At the r2SCAN+rVV10 level, a dilute Cr solute in Nb2PdS6 in C2/m (remark: it replaces Pd) shows a heat of solution at saturation of 1.04 eV, a change of volume of 0.4 Å³ per solute atom and a solute moment of 3.0 μB. At the r2SCAN meta-GGA level, Cr as a dilute alloying solute in CsCl-type ruthenium monosilicide (remark: it replaces Si) shows a heat of solution at saturation of 0.01 eV, a change of volume of 1.2 Å³ per solute atom and a solute moment of 2.6 μB. According to r2SCAN meta-GGA, W as a dilute alloying solute in tetragonal iron hemiboride in I4/mcm (remark: it replaces Fe) has a heat of solution at saturation of 1.17 eV and a change of volume of 4.8 Å³ per solute atom. According to r2SCAN meta-GGA, Se as a dilute alloying solute in L12 CuNi₃ (remark: it replaces Cu) has a heat of solution at saturation of 0.97 eV and a change of volume of 3.8 Å³ per solute atom. At the r2SCAN meta-GGA level, Ta as a dilute alloying solute in FeMnGe in P3̄m1 (remark: it replaces Mn) shows a heat of solution at saturation of 0.40 eV and a change of volume of 6.4 Å³ per solute atom. According to r2SCAN meta-GGA, Cr as a dilute alloying solute in Au₂Ba in P6/mmm (remark: it replaces Au) has a heat of solution at saturation of 0.88 eV, a change of volume of 1.5 Å³ per solute atom and a solute moment of 3.9 μB. At the r2SCAN meta-GGA level, Si as a dilute alloying solute in Ti₈BiO₇ in Cmmm (remark: it replaces Bi) shows a heat of solution at saturation of 0.72 eV and a change of volume of -8.6 Å³ per solute atom. At the r2SCAN+rVV10 level, Al as a dilute alloying solute in Bi₈Se₉ in R3̄m (remark: it replaces Bi) shows a heat of solution at saturation of 0.79 eV and a change of volume of -11.8 Å³ per solute atom. According to r2SCAN meta-GGA, Zn as a dilute alloying solute in hexagonal SnMn₃ (remark: it replaces Mn) has a heat of solution at saturation of 0.37 eV and a change of volume of -0.2 Å³ per solute atom. At the r2SCAN meta-GGA level, a dilute Cu solute in B82-Zr2Al in P63/mmc (remark: it replaces Al) shows a heat of solution at saturation of 0.48 eV and a change of volume of -3.8 Å³ per solute atom. At the r2SCAN meta-GGA level, Si as a dilute alloying solute in NbAs (niobium monoarsenide) in I4₁md (remark: it replaces As) shows a heat of solution at saturation of 0.74 eV and a change of volume of -1.0 Å³ per solute atom. At the r2SCAN meta-GGA level, Ca as a dilute alloying solute in Sn₃Y₅ in P6₃/mcm (remark: it replaces Y) shows a heat of solution at saturation of 0.10 eV and a change of volume of 2.5 Å³ per solute atom.